Within PBEsol with the coupling to phonons, intermetallic LiMg2Pt (Fm-3m, #225) is found to have an electronic specific heat coefficient γ of 4.50 mJ/(mol K²).